Computed values

hydroxylated α-Al2O3(0001), with 15.3 bridging OH per nm², C atom (in a molecule with no bond to the surface; bonded to 3 H and O) of intact adsorbed Hf(MeCp)2Me(OMe), coverage 0.73 per nm² / PBEsol ΔSCF on r2SCAN+rVV10 geometries (remark: its lab check passed, but had no case like this) / binding energy Eb of the carbon 1s level with respect to the vacuum level of the surface without adsorbates (calibrated to one measured line) 290.53 eV
4H-SiC, interstitial oxygen atom complexed with an interstitial hydrogen atom, net spin 1 μB at charge 0 and 0 μB at charge -1, in a metastable form at charge -1 / r2SCAN meta-GGA (remark: one charge is never the lowest (negative U); one charge would lose its carrier to a band; such barriers missed their lab check, and real ones can be far lower) / classical electron trapping barrier from configuration-coordinate potential energy curves, defect charge 0 before capture 0.22 eV
dimerized Ge(100)-(2×1) with one OH at the same end of every dimer in the row and one H at the opposite end, etch step (*Ge)2(*GeH)Ge(OH) + H2O(g) + H2O(g) → (*Ge)(*GeH)Ge(OH)2 + *GeH + H2O(g) (H2O breaking the Ge-Ge back bond, with a second H2O as the proton's relay), at the Ge that starts bonded to O at 1.80, Ge at 2.44, Ge at 2.45 and Ge at 2.52 Å, whose 2.45 Å bond breaks, 1.28 nm² cell / rev-vdW-DF2//r2SCAN+rVV10 (remark: not checked against measurements) / energy of co-adsorption of both molecules prior to reaction (exothermic negative) -1.37 eV / reaction energy from separated reactants to separated products 0.20 eV / reaction energy before product desorption (relative to isolated reactants) -0.25 eV / desorption energy of the gas-phase product 0.45 eV
the aqueous equilibrium [Ce(C2H4O2)(OH)(H2O)7]³⁺ + C2H3O2⁻ ⇌ [Ce(C2H3O2)2(H2O)6]²⁺ + 2 H2O, ligand, in any protonation state: acetate / LC-ωPBE-D3(BJ)/SMD//B3LYP-D4 with no outer waters (remark: the same calculation in ωB97M-V/SMD missed its lab check; the method's mean absolute error on like measurements is 10.4 log units) / log10 K_assoc at T = 25 °C 12.9
unmodified aluminum (111), ordered monolayer of the phosphonic acid C8H19O3P (R-PO(OH)2 → RPO3* + H2, R = octyl), 4.84 molecules per nm², 1 per cell / optB88-vdW on rev-vdW-DF2 geometries (remark: not checked against measurements; noisy by about 0.05 eV) / surface work function prior to functionalisation 4.26 eV
wurtzite AlN co-doped with Zn (8.33% of cation sites) and Zr (8.33% of cation sites), (0001) film at +1% biaxial strain, one quasi-random Al40Zn4Zr4N48 cell, uniform polarization reversal through the layered hexagonal structure / DFT-LDA (remark: the same calculation in r2SCAN+rVV10 missed its lab check; real films switch at far lower fields) / forward intrinsic coercive field (maximum-slope estimate from the switching path) 24.6 MV/cm / theoretical intrinsic coercivity from the steepest slope of the polarization-reversal path, backward 24.9 MV/cm
sulfur on the oxygen site near the a-HfO2/1L-WS2 interface, 1.3 Å into the amorphous HfO2 from interface 1, at a site bonded to 3 Hf, Fermi level at the VBM of monolayer WS2, against orthorhombic S8 and O2 molecules / HSE06+D3(BJ) (remark: one site in one model; includes a wider rearrangement of the stack; not checked against measurements) / defect formation energy in charge state +2 1.12 eV
TMSDMA on the clean Ru(10-10) surface, coverage 1.09 per nm², intact / r2SCAN+rVV10 (remark: at best metastable, as a reacted form is lower in r2SCAN+rVV10) / minimum C-Ru distance between adsorbate C and surface Ru 2.60 Å / minimum N-Ru distance between adsorbate N and surface Ru 2.30 Å / maximum change in Si–N bond length upon adsorption 0.079 Å / maximum change in C–N bond length upon adsorption 0.036 Å / maximum change in C–H bond length upon adsorption 0.024 Å
In-Zn-O in the amorphous phase (In:Zn at. ratio 2:1), O atom (neighbours Zn at 2.08 Å (which has 5 O), In at 2.11 Å (6 O), In at 2.11 Å (5 O), In at 2.50 Å (6 O)), defect-free, quenched sample 5, 1 eV broadening, energy scale calibrated to ZnO's measured peak / r2SCAN with a full core hole (remark: such values missed their lab check; a learned potential made the glass) / E_onset (O K-edge, σ = 0.25 Mb) 531.68 eV / intensity-weighted mean energy of the O K-edge absorption (528–548 eV) 537.91 eV / O K-edge XAS peak position (1st of 3 peaks) 533.9 eV / O K-edge absorption peak energy (2nd of 3 peaks) 536.9 eV / oxygen K-edge NEXAFS peak position (3rd peak out of 3) 539.6 eV
one Hf adatom at the A step of Ti(0001), the step with a square microfacet / r2SCAN+rVV10 (remark: this method missed its lab check on barriers) / hop barrier for an adatom attached at the step's foot, moving along the step 0.648 eV / Ea for step descent by hopping (initial state at the upper step edge) 1.446 eV / push-out barrier for step descent, from the upper edge 0.475 eV
Ga-Zn-O in the amorphous phase (Ga:Zn at. ratio 1:5), Zn atom (bonded to 4 O; 3.03 Å from the defect) at interstitial H (charge -1; as H on metal; nearest metals Zn at 1.7 Å, Ga at 1.8 Å, Zn at 2.2 Å, Zn at 3.0 Å and Zn at 3.1 Å) / HSE06 on r2SCAN geometries (remark: such values missed their lab check; a learned potential made the glass; usually not the lowest form at this charge) / ⁶⁷Zn quadrupolar coupling constant C_Q 14.6 MHz
ZnInGaO4 (space group R3m), Gd on Ga's site, ordered model, neutral, 1e20 defects/cm³ / HSE06 (partly with r2SCAN force constants) + T-matrix and Boltzmann transport (remark: the same calculation in r2SCAN missed its lab check; the real, disordered material conducts heat much less well) / avg. phonon-defect relaxation rate 1/τ_def (f = 0.5 THz) 0.014 ns⁻¹ / avg. phonon-defect relaxation rate 1/τ_def (f = 1 THz) 0.31 ns⁻¹ / avg. phonon-defect relaxation rate 1/τ_def (f = 1.5 THz) 2.9 ns⁻¹ / avg. phonon-defect relaxation rate 1/τ_def (f = 2 THz) 24 ns⁻¹ / avg. phonon-defect relaxation rate 1/τ_def (f = 3 THz) 59 ns⁻¹ / avg. phonon-defect relaxation rate 1/τ_def (f = 4 THz) 33 ns⁻¹
Ga-Zn-O in the amorphous phase (Ga:Zn at. ratio 5:1), O atom (bonded to 2 Ga and 1 Zn; 3.88 Å from the defect) at interstitial H (charge +1; as a hydroxyl; nearest metals Ga at 2.4 Å, Ga at 2.5 Å, Ga at 2.7 Å, Ga at 3.1 Å and Ga at 3.4 Å) / r2SCAN meta-GGA (remark: such values missed their lab check; a learned potential made the glass; includes a lasting rearrangement of the glass) / ¹⁷O quadrupole coupling C_Q (eQV_zz/h) 5.89 MHz / asymmetry parameter η of the electric field gradient tensor 0.82
AlN, nitrogen vacancy complexed with an yttrium substitutional on aluminum, charge -1, spin 1, about Cs symmetry, nucleus: N with 4 Al at 1.86 to 1.95 Å, 3.65 Å from the atom with the most spin, mean of 2 alike / HSE06 hybrid DFT (remark: the ground state is unsure) / integrated p spin density inside the atomic PAW sphere 0.032 electrons
amorphous HfO2 with a surface OH density of 6.7 nm⁻², band of the Hf-Cl stretch of Cl bonded to Hf (mixed with the antisymmetric Hf-O stretch of OH bonded to two Hf; the higher in wavenumber of 2 such; one mode per cell) at the reacting site after the step O-HfCl3* + H2O → O-HfCl2(OH)* + HCl (earlier: HfCl4 binds at O-H and loses Cl as HCl), 1.2 nm² cell / DFT (PBEsol) (remark: one small patch, and a learned potential made the glass; the product may have lower forms) / average length of the stretching bonds 2.359 Å
orthorhombic (Pca2_1) HfO2(111) ferroelectric capacitor with Ru(0001) electrodes at zero bias, 6 cation planes thick, hcp Ru strained to fit the film, abrupt single-domain model, polarization counted from cubic fluorite, with 1/2 H added for each outermost cation at its top interface, polarized away from the top interface / r2SCAN+rVV10 (remark: not checked against measurements) / Pz(film center)/Pz(bulk) 103 %
SiHCl3 adsorbed on (112)-oriented, Si-terminated tetragonal MoSi2 after predeposition of 16.9 Si atoms per nm², 1.24 nm² cell / RPBE//rev-vdW-DF2 (remark: the same calculation in rev-vdW-DF2 missed its lab check on clean surfaces; the surface itself rearranges; the layer rearranges into a lower form than its reference; the layer has a lower arrangement that the search missed) / adsorption energy, with more negative values meaning stronger binding 0.30 eV / ΔE_ads relative to the clean surface (positive = weaker adsorption) 0.07 eV
SiCl2_ads → SiCl_ads + Cl_ads on silicon-terminated Mo5Si3(110) / rev-vdW-DF2 (remark: not checked against measurements) / energy of reaction with all species adsorbed separately -0.33 eV
bulk BaF2 (space group Fm-3m), etch reaction BaF2(s) + HCl(g) → BaFCl(g) + HF(g) / RPBE//r2SCAN+rVV10 (remark: only r2SCAN+rVV10 has a lab check's verdict) / overall energy of reaction per atom etched 2.57 eV
oxidative addition reaction Ru(CH2CHCH2)2 + HCl → RuH(CH2CHCH2)2Cl in the gas phase / CCSD(T)//ωB97X-D3(BJ) (remark: the same calculation in ωB97M-V missed its lab check on transition metals' reaction enthalpies; a species has a lower, rearranged form) / enthalpy change of the reaction at 298 K -139.5 kJ mol⁻¹
thermal ALD of TiSi on Si-terminated TiSi(210) (axes b < c < a) from TiCpCl3, then SiH3N(CH3)2, doses: 10 Pa for 2 s then 100 Pa for 10 s, with 5 s purges / a mean-field microkinetic model on r2SCAN+rVV10//rev-vdW-DF2 (worse than guessing on published processes) (remark: this model missed its lab check; the model has no sink for the precursor's carbon, so any that stays limits growth; some by-products' volatility is assumed; no growth of TiSi, with solid Si3N4 favoured; that may be false, as this functional puts deposition too far uphill) / net Si loading per cycle at T = 100 °C 0.00 atoms/nm² / net Ti loading per cycle at T = 100 °C 0.00 atoms/nm²
SiO2/4H-SiC stack with (0001) and (000-1) interfaces, O atom (bonded to 2 Si at 1.65 to 1.69 Å with an angle of 144°; 1.1 Å from the defect's centre; 0.4 Å into the 4H-SiC from the interface at the Si face (0001) of 4H-SiC) at a C vacancy (charge 0; 1.3 Å into the 4H-SiC from the interface at the Si face (0001) of 4H-SiC) in a stack / HSE06 ΔSCF (remark: atoms' shifts narrowly missed their lab check; one small model of the interface; atoms move off their sites) / O 1s BE shift vs. the same atom without the defect -0.09 eV
NiSi2 (space group Fm-3m, cubic), randomly placed F atoms on Si sites, 2.9 per 100 lattice sites, or 4% of the Si sites / LDA on PBEsol geometries (remark: many defects may have changed form on relaxing; not fully relaxed) / Fermi-level DOS per atom 0.28 states/(eV atom)
amorphous In-Ga oxide (In:Ga = 1:5), O atom (bonded to 3 Ga; 3.69 Å from the defect) at an O vacancy holding one H (charge +1; as H on metal; the missing O was bonded to 4 Ga; nearest metals Ga at 1.9 Å, Ga at 2.1 Å, Ga at 2.5 Å, Ga at 2.7 Å and Ga at 3.0 Å) / r2SCAN meta-GGA (remark: not checked against measurements; a learned potential made the glass; the structure isn't a minimum in HSE06; includes a lasting rearrangement of the glass; without the cell's charged background, about 0.2 eV higher per unit of positive charge; with the core hole its sign may differ) / O 1s binding energy shift in the initial-state approximation, relative to the O mean in the pristine film -0.23 eV / ΔEB(O 1s, initial state) with respect to the same site in the defect-free cell -0.10 eV
cubic Sc2O3 (space group Ia-3), La on Sc's site next to a vacancy of Sc, in the lowest form on its migration path / r2SCAN meta-GGA (remark: a rival form or path lies close; not checked against measurements) / minimum principal component of the elastic dipole tensor, charge state -3, Fermi level at the valence band maximum (positive for expansion) 19.2 eV / elastic dipole tensor, middle principal component, q = -3, EF at VBM, positive if the defect expands the lattice 30.2 eV / largest principal value of the elastic dipole tensor in charge state -3 with the Fermi level at the VBM (positive for lattice expansion) 31.8 eV
SiO2(101) surface in the α-cristobalite phase with a silanol number of 4.9 OH/nm² (single silanols), etch step (*NH)Si(CH3)3 + HF(g) + H2O(g) → *NH2 + H2O(g) + SiF(CH3)3(g) (HF breaking the last Si-N back bond, with H2O as the proton's relay), 1.63 nm² cell / rev-vdW-DF2//r2SCAN+rVV10 (remark: not checked against measurements; a better way to the gas may need less) / energy cost of releasing both volatile products from the surface into the gas phase 1.13 eV
(100) LiF surface, ligand transfer F* + SiCl3(CH3) → Cl* + SiFCl2(CH3), which hands Cl to a top Li atom (originally bonded to 5 F), 1.18 nm² cell / ωB97M-V//r2SCAN+rVV10 (remark: r2SCAN+rVV10 missed its lab check on barriers; a lower path may exist; the product has a lower form) / effective barrier including desorption, defined as the largest rise from any state to a later state 1.80 eV
interstitial hydrogen in amorphous indium tin zinc oxide (In:Sn:Zn = 3:1:2) / HSE06 (relaxed in HSE06) (remark: a learned potential made the glass; not checked against measurements; the RPA puts such levels lower in energy; some of its traps are shallow in r2SCAN, and may ionise in a larger cell) / standard deviation across samples of the thermodynamic (+1/-1) transition level, each charge state at its most stable site 0.13 eV
gas-phase protolysis Pt(MeCp)(CH3)2(NH2) + NH3 → Pt(MeCp)(CH3)(NH2)2 + CH4 / PBE0-D3(BJ)//ωB97X-D3(BJ) (remark: the same calculation in ωB97M-V missed its lab check on transition metals' reaction enthalpies) / enthalpy change of the reaction at 298 K 29.5 kJ mol⁻¹
wurtzite ZnO (space group P63mc), interstitial Fe, charge +2, 4 unpaired electrons, no free-carrier scattering, 1e20 defects/cm³ / PBEsol (partly with r2SCAN force constants) + T-matrix and Boltzmann transport (remark: the same calculation in r2SCAN missed its lab check on dopants that give free carriers; the defect's scattering is probably a little low; leaves out scattering by the defect's spin or reorientation; sensitive to a small gap between the defect's levels) / κL (⊥ c, 300 K) 26.9 W/mK / lattice thermal conductivity along the c axis at 300 K 26.8 W/mK
H elimination from adsorbed SiH2I2 to adsorbed SiHI2 on Si-terminated PtSi(011) (lattice axes b < a < c) carrying 5.1 F/nm², 1.58 nm² cell / rev-vdW-DF2 (remark: not checked against measurements; it may split as it lands) / energy of reaction with all species adsorbed separately -0.06 eV
HCOOH* → CHOH* + O* on Mo(110) already carrying 2.7 × 10¹⁴ CH2CHCH2/cm², 1.12 nm² cell / harmonic transition-state theory on optB88-vdW//rev-vdW-DF2 (remark: the same calculation in rev-vdW-DF2 missed its lab check on clean surfaces' barriers; any barrier to entering the layer is left out) / log10 of the reactive sticking coefficient at 300 °C, neglecting site blocking by the layer 0.0